- w-aluminum nitride, K interstitial defect: HSE06 (remark: this charge state isn't settled) distance from the K atom to its nearest neighbour, N (charge +1) 2.16 Å, distance from the K atom to its nearest neighbour, N (charge -1) 2.23 Å
- ordered In0.125Al0.875N [Cm, No. 8], K-for-In substitution, chemically ordered alloy: r2SCAN distance from the K atom to its nearest neighbour, N (charge -1) 2.25 Å, displacement of the K atom from the lattice site (charge -1) 0.23 Å, distance from the K atom to its nearest neighbour, N (charge -2) 2.33 Å, displacement of the K atom from the lattice site (charge -2) 0.17 Å